crystal & symmetry & system & theory & remark & result & measured \\
\hline
VNbC2 & R-3m & (10-10) surface, 4.4 Å film & DFT (PBE) & - & work function 4.39 eV & - \\
ordered Sn0.375Ge0.125Si0.5C & R3m & - & PET-OMat-S (machine-learned potential) & - & elastic constant C44 108.1 GPa; highest zone-centre vibration of the computed cell 817.0 cm⁻¹; energy of mixing from SnSiC2 and GeSiC2 in the R3m structure 15.32 meV/atom & - \\
AuSb2 & Pa-3 & - & DFT (r2SCAN) & - & lattice constant a 6.730 Å & a = 6.656 Å (pyrite type (C2), X-ray diffraction) \\
VPtSSe3 & Pm & - & PBE+D3(BJ) & - & energy of formation -0.52 eV per atom & - \\
Cs2SnCl6 & Fm-3m & neutral hydrogen interstitial defect (H_i), 36-atom cell, from the pure elements & DFT-LDA & - & defect formation energy 0.90 eV & - \\
Fe6PtNi & Fm-3m & neutral iron on the nickel site (Fe_Ni), 32-atom cell & DFT (r2SCAN) & - & density of states within about 0.4 eV of the Fermi level 0.880 states/eV per atom; spin polarisation near the Fermi level -70.57 %; net spin moment of the cell 75.49 μB; largest spin moment on one atom 2.963 μB & - \\
SiC & I-4m2 & indium at the silicon position (In_Si), under -1.2% of biaxial strain in the (001) plane, 1 in 16 & SevenNet-0+D3(BJ) (machine-learned potential) & - & substitution energy 3.76 eV & - \\
SrHfNi2Sb2 & R3m & - & DFT (PBEsol) & - & density of states within about 0.4 eV of the Fermi level 0.240 states/eV per atom & - \\
YPb3 & Pm-3m & (111) surface plane, 11.3 Å film & DFT (r2SCAN) & - & surface energy 0.42 J/m² & - \\
ordered Mg0.5Zn0.5Al2O4 & F-43m & - & revPBE+D3 & - & mean electron mass 0.36 electron masses & - \\
β-germanium(IV) nitride & - & Ce at the Ge position, 1 out of 12 & DFT (PBEsol) & - & lattice constant a 8.199 Å; lattice constant c 3.139 Å; mean distance from the doped site to its 4 nearest neighbours 2.140 Å; change in volume per atom 4.830 % & - \\
ordered Sc0.6Ga0.4N & I4/mmm & - & DFT-LDA & - & calculated band gap 0.32 eV & - \\
TiVP2Te6 & C2 & free-standing 2D crystal, 1 layer & DFT-LDA & - & density of states within about 0.2 eV of the Fermi level 0.878 states/eV per atom; spin polarisation near the Fermi level 40.04 %; largest spin moment on one atom 2.015 μB & - \\
epsilon-FeSi & P213 & (001) surface, 6.6 Å film & rev-vdW-DF2 & doubtful & work function 4.82 eV & - \\
Tl4GeSnF12 & P-3m1 & neutral F vacancy (next to 1 Sn), 36-atom cell, from the pure elements & SevenNet-l3i5 (machine-learned potential) & - & defect formation energy 4.06 eV & - \\
PdNi5 & C2/m & (100) surface plane, 15.1 Å film & DFT (PBEsol) & - & mean distance to the nearest neighbour 2.419 Å; distance between the film's outermost nuclei 13.56 Å; shortest distance between two atoms 2.343 Å & - \\
InGa2As2Bi & P3m1 & Sn substituting for Bi, 1 in 4 & DFT (PBEsol) & doubtful: it includes the strain energy of another functional's geometry & substitution energy -0.24 eV & - \\
t-ZrO2 & - & (100) surface plane, 9.0 Å film & DFT-LDA & - & ionization potential 5.46 eV & - \\
LuCuS2 & P3m1 & (11-20) surface, 5.7 Å film & DFT (PBEsol) & - & calculated band gap 1.22 eV & - \\
Ac3In & P63/mmc & neutral Ac vacancy, 24-atom cell, Ac-rich & DFT (r2SCAN) & - & defect formation energy 0.60 eV & - \\
Si5Ge2C & P-42m & - & r2SCAN+rVV10 & - & calculated band gap 0.00 eV & - \\
Mg2ZnO3 & C2/c & indium at the zinc position (In_Zn), 1 in 6 & DFT (PBE) & - & lattice constant a 5.320 Å; lattice constant b 9.161 Å; lattice constant c 5.314 Å; mean distance from the doped site to its 6 nearest neighbours 2.231 Å; change in volume per atom 3.621 % & - \\
A15 Mo3Pt & Pm-3n & gold at the platinum position (Au_Pt), 12.5% Au & rev-vdW-DF2 & - & density of states within about 0.4 eV of the Fermi level 0.925 states/eV per atom & - \\
RbNaTiF6 & F-43m & (110) surface, 12.0 Å film & hybrid DFT (HSE06) & - & calculated band gap 6.45 eV & - \\